Calculated properties

- ScZnVO4 (Imma, No. 74), point defect N_O (next to 2 Sc, 1 V and 1 Zn), sublattice concentration 1/16: r²SCAN+D3(BJ)-ATM degree of spin polarisation around EF 99.84 %, net spin magnetization integrated over the cell 7 Bohr magnetons, maximum atom-resolved spin moment 1.636 Bohr magnetons
- Ti2Mo3Si4 (P21/c, No. 14): PET-OMAD-S (machine-learned potential) volume 14.5 Å^3/atom
- CaPdRhGeP (C2, No. 5): r2SCAN density of states within about 0.4 eV of the Fermi energy 0.548 states/eV per atom, formation energy referenced to the I4mm phases of CaRh2GeP and CaPd2GeP 42.42 meV per atom
- V3Cu2 (I4/mmm, No. 139), (001) slab, 20.6 Å thick film: optB86b-vdW work function Φ 4.70 eV
- PdAuSnBi (P3m1, No. 156): PBEsol E_f -0.28 eV atom⁻¹
- K2NiCl4 (I4/mmm, No. 139), (001) slab, 15.0 Å thick film: r2SCAN maximum atom-resolved spin moment 1.667 Bohr magnetons
- SrCa2Te3 (Immm, No. 71), (001) slab, 13.6 Å thick film: PBEsol ionization energy 4.41 eV
- CrSnO4 (I-4m2, No. 119): MACE-MPA-0 (machine-learned potential) volume 12.7 Å^3/atom
- A15 V3Au (Pm-3n), Li substituting for Au, 1 in 8: r²SCAN+D3(BJ) substitution energy 1.77 eV
- InSbSSe2 (P3m1), sheet, 2 layers: HSEsol calculated E_gap 0.69 eV
- Zr2O (P42/mnm, No. 136), (001) slab, 9.8 Å thick film: LDA (remark: doubtful: it includes the strain energy of another functional's geometry) surface formation energy 2.04 J m-2
- germanium-I: r²SCAN0 calculated widest gap in the density of states around EF 1.889 eV, calculated energy gap between occupied and unoccupied states 1.889 eV